[r²SCAN] SrCa2Pt2 (P4/mbm): average Bader volume of Sr = 25.2 Å^3, average Bader volume of Ca = 15.0 Å^3, average Bader volume of Pt = 36.9 Å^3
[r²SCAN] Ca3Cu8Zn (R3m): E_f = -0.07 eV/atom
[r²SCAN] Sr3Ni2Sn4 (C2/m): reflectance dip wavelength = 520 nm, dip reflectance = 42 %
[r2SCAN+rVV10] C11H21AuCl4N2 (Cmc2_1): occupation n_2p per C atom = 3.0, occupied C 2p band center relative to the valence band maximum = -4.47 eV, occupation n_3p per Cl atom = 5.4, occupied Cl 3p band center relative to the valence band maximum = -1.88 eV
[r²SCAN] Sc2Ni3Al (P6_3/mmc): E_f = -0.60 eV/atom
[r²SCAN] Ni3IrGe2 (Pmc2_1): elastic constant C11 = 323 GPa, elastic constant C12 = 174 GPa, elastic constant C13 = 179 GPa, elastic constant C22 = 314 GPa, elastic constant C23 = 174 GPa, elastic constant C33 = 234 GPa
[r²SCAN] La2PdAl7 (P-4m2): Al–Al nearest-neighbor distance = 2.56 Å, dNN(Pd–Al) = 2.56 Å, dNN(La–Al) = 3.29 Å
[r²SCAN] La12Ni2Ir5 (C2/m): Vzz at the Ni nucleus = -7.55 ×10²¹ V/m², η of the EFG at Ni = 0.73, absolute value of eQV_zz/h at the nickel nucleus = 29.6 MHz, frequency of the uppermost Ni NQR line = 16.1 MHz
[r2SCAN+rVV10] Y2Se3 (Fddd): Pugh's ratio B/G = 1.58, P-wave velocity VP = 4.20 km/s, shear wave velocity = 2.46 km/s, average acoustic velocity = 2.73 km/s, Debye temp. = 266 K, minimum phonon thermal conductivity = 0.54 W m-1 K-1
[r²SCAN] ScZrGa4 (Immm): optical dielectric constant (real part, 633 nm) = 5.4, ε2 at 633 nm = 19
[r²SCAN] RbLiLa2O4 (Cmcm): occupation n_2p per O atom = 4.9, occupied O 2p band center relative to the valence band maximum = -1.05 eV
[r²SCAN] BaY2Mg9 (R-3m): Ba-5d N(EF) per eV per Ba atom = 1.08, Y-4d N(EF) per eV per Y atom = 1.95
[r²SCAN] Bi2O2(SO3) (P1): electron effective mass m* = 0.82 m_e
[r²SCAN] Sc4SeS3 (P63/mmc): reflectivity (450 nm) = 18 %, reflectivity (550 nm) = 64 %, reflectivity (633 nm) = 77 %, reflectivity (650 nm) = 78 %
[r2SCAN+U] double perovskite La2FeCrO6 (P2_1/c): electron effective mass m* = 4.00 m_e
[r2SCAN+U] Y4Ni3FeO12 (P-1): site-resolved magnetic moment (Fe) = 3.64 Bohr magnetons